Calculated properties

## Ru(0001) (clean surface), surface Ru atom (bonded to 9 Ru, and to Cl of the adsorbate; level with the adsorbate-free surface's top heavy atom; one of 9 alike) beside the adsorbed product of the step MoCl5 → MoCl4* + Cl*, coverage 0.99 per nm²
r2SCAN on r2SCAN+rVV10 geometries results
remark: the product may have lower forms
Q_Bader of Ru (ground state): 0.09 e
net Bader charge of the core-ionized ruthenium atom, core-hole charge included: -0.20 e
range of initial-state Ru 3d5/2 core-level shifts among like atoms (max − min): 0.17 eV

## RuAl(110) (clean surface), surface Ru atom (bonded to 6 Al and 4 Ru, and to O of the adsorbate; level with the adsorbate-free surface's top heavy atom) beside intact adsorbed acetic acid, coverage 1.00 per nm²
r2SCAN on r2SCAN+rVV10 geometries results
Q_Bader of Ru (ground state): -1.54 e
net Bader charge of the core-ionized ruthenium atom, core-hole charge included: -1.41 e

## NiAl(110) (clean surface), Ru atom (in a molecule with no bond to the surface; bonded to 10 C) of intact adsorbed Ru(EtCp)2, coverage 1.08 per nm²
r2SCAN on r2SCAN+rVV10 geometries results
Q_Bader of Ru (ground state): 0.56 e

## an extra Ru atom in amorphous Nb2O5, charge 0, mean over cells
r2SCAN results
remark: a learned potential made the glass
Bader charge of Ru in the initial state of the migration: 0.71 e
M_tot at the migration IS: 0 μB
NN distance of Ru (initial state, IS, of the migration path): 2.02 Å
E_strain of the glass (initial state of migration): 2.92 eV

## ruthenium in place of an zirconium atom in amorphous Ru50Zr50, mean over sites
r2SCAN results
remark: a learned potential made the glass
electrons lost by Ru according to Bader charge analysis: -0.59 e
volume enclosed by the zero-flux surfaces around Ru: 19.4 Å³
local magnetic moment of Ru: 0.0 μB
NN distance around Ru: 2.56 Å

## H–Si(111) (one Si–H bond per top-layer atom), Ru atom (in H2O4Ru; bonded to 4 O, and to 3 Si of the surface) of reacted RuO4 (split into Ru (on Si), 2 × OH (with H from the slab, on Si) and 2 × O (on Si)), coverage 0.87 per nm²
r2SCAN on r2SCAN+rVV10 geometries results
remark: other products may be lower
Q_Bader of Ru (ground state): 0.22 e

## one ruthenium atom on a free-standing, defect-free graphene sheet, where it lands
r2SCAN+rVV10 results
electrons lost by Ru according to Bader charge analysis: 0.47 e
Hirshfeld spin moment of Ru: 1.72 μB
total magnetic moment: 2 μB
d_min(Ru–C): 2.25 Å

## Ru interstitial in a-Ga2O3, charge -1, mean over cells' lowest sites
r2SCAN results
remark: a learned potential made the glass; charge or spin leaves the guest in some cells
electrons lost by Ru according to Bader charge analysis: 0.70 e
total magnetic moment: 1 μB

## Ir(111) (clean surface), Ru atom (in C10H8Ru; bonded to 10 C, and to 2 Ir of the surface) of reacted RuCp2 (split into C10H8Ru (on Ir) and 2 × H (on Ir)), coverage 0.98 per nm²
r2SCAN on r2SCAN+rVV10 geometries results
remark: other products may be lower
Q_Bader of Ru (ground state): 0.64 e
net Bader charge of the core-ionized ruthenium atom, core-hole charge included: 0.35 e
Bader electrons gained by the adsorbate upon core-hole creation (overestimates the charge transfer): 0.87

## ruthenium in place of an zirconium atom in amorphous Ni50Zr50, mean over sites
r2SCAN results
remark: a learned potential made the glass
electrons lost by Ru according to Bader charge analysis: -1.00 e
volume enclosed by the zero-flux surfaces around Ru: 20.4 Å³
local magnetic moment of Ru: 0.0 μB
NN distance around Ru: 2.52 Å

## one Ru atom on free-standing monolayer 1T-PtSe2 with one Pt vacancy, where it lands from below
r2SCAN+rVV10 results
electrons lost by Ru according to Bader charge analysis: 0.50 e
Hirshfeld spin moment of Ru: 0.58 μB
total magnetic moment: 0 μB
d_min(Ru–Se): 2.40 Å

## single Ru atom on free-standing monolayer 1H-TaS2 with one S of the top layer substituted by O, where it lands from above
rev-vdW-DF2 results
electrons lost by Ru according to Bader charge analysis: 0.17 e
Hirshfeld spin moment of Ru: 0.00 μB
total magnetic moment: 0 μB
d_min(Ru–O): 1.99 Å
d_min(Ru–S): 2.25 Å
d_min(Ru–Ta): 2.57 Å